4H-SiC (space group P6<sub>3</sub>mc), Ru<sub>i</sub>, 4H polytype, charge -2, atom: Ru with 4 C at 2.09 to 2.11 Å and 6 Si at 2.26 to 2.28 Å, part of the defect by r²SCAN => net Bader charge on Ru in the ground state -1.21 e
incorporated water (one molecule, as H2O or two hydroxyls) in low-density InGaZnO<sub>4</sub> glass (ρ = 4.75 g·cm⁻³), at a site beside a void where it rests at charge 0 as two hydroxyls, with O bonded to Ga at 1.89 Å, Ga at 2.19 Å, and O bonded to Zn at 1.88 Å, In at 2.20 Å, Fermi level at the conduction band minimum, against water vapour by HSE06 (relaxed in HSE06) (remark: a learned potential made the glass; not checked against measurements, and a related check on crystals missed; without dispersion; one site in one model; includes a lasting rearrangement of the glass) => ΔE<sub>f</sub> (charge 0) -1.30 eV
Si4O5N2 on Si(001), added B atom (bonded to 1 O at 1.37 Å and 2 N at 1.47 to 1.53 Å; 1.6 Å into the amorphous Si4O5N2 from the interface) at a Si dangling bond (backed by two N and one O) with B in place of the Si (charge 0; 1.6 Å into the amorphous Si4O5N2 from the interface) in a stack by HSE06 (remark: one small model of the interface) => ground-state intrinsic atomic orbital (IAO) charge on the boron atom 0.58 e
a-SiO<sub>2</sub> slab with 4.1 surface OH per nm², reaction O-H* + Mo(NMe2)4 → O-Mo(NMe2)3* + HNMe2 (Mo(NMe2)4 = tetrakis(dimethylamido)molybdenum), 1.45 nm² cell by r²SCAN+rVV10 (remark: not checked against measurements; a structure isn't fully relaxed; one patch of a glass that a learned potential made; the slab has a lower form) => ΔE, separated reactants → adsorbed products -1.78 eV, reaction energy for desorption of the gaseous product 0.58 eV
Mo(110), with half a layer of O in threefold hollows (2×1), S atom (bonded to 2 C, and to Mo of the surface) of intact adsorbed thiophene, coverage 0.89 per nm² by r²SCAN+rVV10 => length of the shortest sulfur–carbon bond 1.72 Å, largest bond length d(S–C) 1.73 Å, bond length between adsorbate S and surface Mo 2.74 Å, Δz above the uppermost heavy atom of the adsorbate-free surface 1.6 Å
Al<sub>2</sub>O<sub>3</sub>, recoil event initiated on the aluminum sublattice, corundum structure, bonded to 6 O, 190-atom cell at 0 K, kicked along [0.57 0.43 -1 -0.31], 3° from pointing at a bonded neighbour, on a line that passes 0.1 Å from the O atom 1.9 Å ahead, one trajectory after a recoil of 39.1 eV by r²SCAN (remark: not checked against measurements) => stored energy of the relaxed damage 11.44 eV
SiCH3(ads) + H(ads) → CH4(ads) + Si(ads) on Si-terminated Mo3Si(110) by optB88-vdW//rev-vdW-DF2 (remark: the same calculation in rev-vdW-DF2 missed its lab check) => barrier height from the separately adsorbed reactants 1.83 eV
the aqueous cleavage of the Ge-O bond of Ge(OGeH3)(OH)2-OGeH3 (a cluster model of GeO2) by F⁻, 3 further explicit waters, etchant at 1 mol/L, an alternative to the lowest path found, associative path by LC-ωPBE-D3(BJ)/SMD//B3LYP-D4 (remark: this method missed its lab check) => activation free energy at 25 °C (largest rise from the reactants or any earlier minimum) 82.3 kJ/mol
bixbyite In<sub>2</sub>O<sub>3</sub>, Cr<sub>In</sub>, on the In site with 6 O neighbours at a mean 2.19 Å, net spin 2 μB at charge +1 and 3 μB at charge 0, in a metastable form at charge 0 by HSE06 => ΔQ (+1/0) 1.90 amu^½ Å, ΔR<sub>max</sub> between charge states +1 and 0 0.19 Å
MoF<sub>3</sub> adsorbed on tetragonal MoSi<sub>2</sub>(110) with mixed Mo/Si termination by detailed balance with unit sticking on r²SCAN+rVV10//rev-vdW-DF2 (remark: the same calculation in rev-vdW-DF2 missed its lab check on binding energies) => log10 of the desorption rate constant in s⁻¹ at 200 °C -25.1, log10 of the desorption rate constant in s⁻¹ at 300 °C -17.6, log10 of the desorption rate constant in s⁻¹ at 400 °C -12.4
atomic H adsorbed on TiN(111), with a full layer of O in the places of the next N, coverage 1.08 per nm² by r²SCAN+rVV10 (remark: an idealized termination) => energy cost of deforming the surface to its adsorbed geometry 0.68 eV, interaction energy (E<sub>int</sub>) of the distorted fragments, adsorbate and surface -3.05 eV, ΔE<sub>c</sub>,nl on adsorption (nonlocal dispersion term) -0.03 eV, zero-point vibrational energy difference upon adsorption 0.30 eV, highest harmonic wavenumber of the adsorbate 3670 cm^-1
aqueous half-reaction [Ir(OH)5(H2O)]⁻ + H⁺ + e⁻ ⇌ [Ir(OH)4(H2O)2]⁻ by PBE0-D3(BJ)/SMD//B3LYP-D4 with 12 explicit outer waters (remark: the method's mean absolute error on like measurements is 0.19 V) => standard reduction potential vs. SHE 0.63 V
the reaction SiF3N(CH3)2* → N(CH3)2* + SiF3* on Si-terminated MnP-type RhSi(011) (axes b < a < c) by rev-vdW-DF2 => TS N···Si distance (bond cleavage) 1.88 Å, absolute value of the transition-state imaginary frequency, frozen slab 64 cm^-1, net adsorbate charge at the transition state from Bader analysis -0.35 e, E<sub>ZPE</sub>(TS) − E<sub>ZPE</sub>(IS) -0.02 eV
the gas-phase dissociative ionization e⁻ + LaCl3(OH2) → LaCl3 + H2O⁺ + 2 e⁻ by B2GP-PLYP-D3(BJ)//ωB97X-D3(BJ) (remark: not checked against measurements) => 0 K thermochemical threshold energy 13.51 eV
gaseous MoSF⁺, triplet, cation of: fluorosulfidomolybdenum by PBE0-D3(BJ)//ωB97X-D3(BJ) (remark: the singlet is spin-contaminated, so the true gap is probably about twice this) => singlet energy relative to the triplet (without ZPE) 0.38 eV
the gas-phase reaction Ru(allyl)2(CO)2 + H2 → Ru(allyl)H(CO)2 + propene by transition-state theory on ωB97M-V//PBE0-D3(BJ) (remark: not checked against measurements; oxidative addition wasn't searched) => log10 of the reaction frequency per molecule (s⁻¹) in 100 Pa of co-reactant at 200 °C -7.8, log10 of the reaction frequency per molecule (s⁻¹) in 100 Pa of co-reactant at 300 °C -5.7, log10 of the reaction frequency per molecule (s⁻¹) in 100 Pa of co-reactant at 400 °C -4.2
amorphous In-Ga-Zn oxide (In:Ga:Zn = 2:1:2), Zn atom (bonded to 4 O; 3.66 Å from the defect) at interstitial H (charge -1; as H on metal; nearest metals Zn at 1.8 Å, In at 1.9 Å, Zn at 2.4 Å, In at 3.3 Å and Zn at 3.4 Å) by HSE06 on r²SCAN geometries (remark: such values missed their lab check; a learned potential made the glass; usually not the lowest form at this charge) => C_Q (e²qQ/h) of ⁶⁷Zn -11.3 MHz
decomposition of adsorbed SiF<sub>2</sub>CH<sub>3</sub> to adsorbed CH<sub>3</sub> and adsorbed SiF<sub>2</sub> on Co/Si-terminated CoSi(100) by harmonic transition-state theory on RPBE//rev-vdW-DF2 => log10 k<sub>fwd</sub> (s⁻¹) at 200 °C 3.3, log10 k<sub>fwd</sub> (s⁻¹) at 300 °C 4.9, log10 k<sub>fwd</sub> (s⁻¹) at 400 °C 6.0, common logarithm of the rate constant of the back reaction in s⁻¹ per site, at 300 °C and unit coverages 8.4
MgO (space group Fm-3m), Gd<sub>Mg</sub> by r²SCAN with HSE06 band edges + a polaron self-interaction correction (remark: the host's gap may be too narrow; this method missed its lab check; 4f levels left out) => (1+/0) level relative to the valence band maximum 6.00 eV, (1+/0) level's depth below the conduction band minimum 0.53 eV
aqueous-phase ligand exchange between [Ti(OH)<sub>4</sub>(H<sub>2</sub>O)<sub>2</sub>] and CH<sub>2</sub>O<sub>2</sub> yielding [TiO(CHO<sub>2</sub>)(OH)(H<sub>2</sub>O)<sub>3</sub>] + H<sub>2</sub>O, ligand, in any protonation state: formate by ωB97M-V/SMD//B3LYP-D4 with no outer waters (remark: not checked against measurements, and ωB97M-V/SMD's mean absolute error on binding constants is 8.1 log units) => log K at 25 °C 3.2, standard reaction free energy ΔG° at 25 °C -18.5 kJ/mol
pristine NiSi(010) in the Pnma setting with b as the smallest lattice parameter, C atom (bonded to O and Mo, and to Si and Ni of the surface) of intact adsorbed Mo(CO)6, coverage 0.89 per nm² by r²SCAN on r²SCAN+rVV10 geometries (remark: the thin slab distorts; the surface is metastable, as it has a lower form; at best metastable, as a reacted form is lower; a bond of the surface opens) => C Bader charge (ground state) -0.45 e, net Bader charge of the core-ionized carbon atom, core-hole charge included -0.89 e, screening electrons gained by the adsorbate with the core hole (Bader count, which overstates charge transfer) 1.02
Ga<sub>2</sub>O<sub>3</sub> with an amorphous structure, Ga atom (bonded to 5 O; 2.76 Å from the defect) at interstitial H (charge -1; as a hydroxyl; nearest metals Ga at 2.4 Å, Ga at 2.7 Å, Ga at 2.8 Å, Ga at 2.9 Å and Ga at 3.1 Å) by HSE06 on r²SCAN geometries (remark: such values missed their lab check; a learned potential made the glass; metals trap two of the electrons, and in HSE06 such forms are almost never as stable as charge +1) => NQCC C_Q for Ga-71 16.5 MHz
bare Ru(0001) slab, MoO2Cl2 adsorbed on a full inhibitor layer of acetylacetone (enol) (bound by Hacac → C5H7O2* + ½ H2; 2.5 per nm²), 1.57 nm² cell by transition-state theory on r²SCAN+rVV10 (remark: not checked against measurements; with estimated vibrations) => activation energy for molecular desorption from the Arrhenius equation at 400 °C 1.07 eV, log10 of the pre-exponential factor for molecular desorption in s⁻¹ at 400 °C 17.4, log10(k<sub>des</sub>/s⁻¹) for molecular desorption at 250 °C 7.1, log10(k<sub>des</sub>/s⁻¹) for molecular desorption at 400 °C 9.4, log10(k<sub>des</sub>/s⁻¹) for molecular desorption at 550 °C 10.8
amorphous In-Ga-Zn oxide (In:Ga:Zn = 5:1:6), Zn atom (bonded to 5 O; 3.89 Å from the defect) at an O vacancy holding one H (charge +1; as H on metal; the missing O was bonded to 1 In, 1 Ga and 1 Zn; nearest metals Ga at 1.8 Å, In at 2.0 Å, Zn at 2.8 Å, In at 3.4 Å and Zn at 3.7 Å) by LAK on r²SCAN geometries (remark: such values missed their lab check; a learned potential made the glass) => C_Q (e²qQ/h) of ⁶⁷Zn -13.3 MHz
reaction C<sub>2</sub>F<sub>5</sub>COF(g) + e⁻ → CF<sub>3</sub>CF<sub>2</sub>CO⁻(g) + F(g), parent molecule: pentafluoropropionyl fluoride by PBE0-D3(BJ)//ωB97X-D3(BJ) (remark: not checked against measurements) => 0 K thermochemical threshold energy 3.43 eV
monoclinic HfO<sub>2</sub> (space group P2<sub>1</sub>/c), N<sub>i</sub>, charge +2, C1 symmetry, local vibrational mode: the 2nd highest of 2, an asymmetric O-N-O stretch by r²SCAN => proportion of the vibrational mode's kinetic energy localised on the nitrogen of the defect 0.61, fraction of the mode's kinetic energy on one O atom 1.38 Å from the defect N atom 0.19, fraction of the mode's kinetic energy on one O atom 1.36 Å from the defect N atom 0.13
tetragonal rutile SnO<sub>2</sub>, P<sub>Sn</sub>, charge +1, no free-carrier scattering, 1e20 defects/cm³, averaged over directions by PBEsol (partly with r²SCAN force constants) + T-matrix and Boltzmann transport (remark: the same calculation in r2SCAN missed its lab check on dopants that give free carriers; the defect's scattering is probably a little low) => phonon thermal conductivity at 300 K with defect-induced force-constant changes but no mass difference 30.6 W/m·K
clean (110) surface of RuAl, C atom (bonded to 2 O, and to Ru of the surface) of intact adsorbed CO2, coverage 1.00 per nm² by r²SCAN on r²SCAN+rVV10 geometries => C Bader charge (ground state) 1.58 e, net Bader charge of the core-ionized carbon atom, core-hole charge included 0.49 e, screening electrons gained by the adsorbate with the core hole (Bader count, which overstates charge transfer) 0.92
L12 NbZn<sub>3</sub>, r2SCAN structure by LAK + Boltzmann transport with a constant relaxation time (remark: the same calculation in r2SCAN missed its lab check on Hall coefficients for a constant mean free path; the mean Hall coefficient's sign depends on the scattering that is assumed) => ordinary low-field Hall coefficient R<sub>H</sub> at 295 K (negative for electrons) -2.27 ×10⁻¹⁰ m³/C
the reactant complex of the gas-phase ligand exchange TaBr5 + Al(C2H5)3 → Ta(C2H5)Br4 + Al(C2H5)2Br, singlet by ωB97X-D3(BJ) => r(Al–Br) for the bond made in the reaction 2.65 Å, MBO(Al–Br) for the bond formed during the reaction 0.36
S substituting for Al at the coincidence interface of Al3Sc(111) with Si-terminated 3C-SiC(111), one solute atom per 1.16 nm², matched at 4:13 surface cells, rotated by 13.9°, SiC strained by 4.1% and 4.1% by r²SCAN (remark: this method missed its lab check; an idealized interface, with no sites tried inside the SiC; the conductor would break within itself first) => change in ideal work of separation per segregant atom, Rice-Wang thermodynamic model, segregant on the Al<sub>3</sub>Sc fracture surface (negative if embrittling) -0.03 eV, shift in the work of separation per unit interface area due to segregation, for cleavage leaving the solute on Al<sub>3</sub>Sc 0.00 J m⁻²
wurtzite AlN with 8.33% Zn on the cation sublattice and 8.33% O on the anion sublattice, stress-free, one quasi-random Al44Zn4N44O4 cell by PBEsol (remark: the same calculation in r2SCAN+rVV10 missed its lab check) => high-frequency dielectric constant perpendicular to the c axis 4.54, out-of-plane optical dielectric constant (parallel to c) 4.76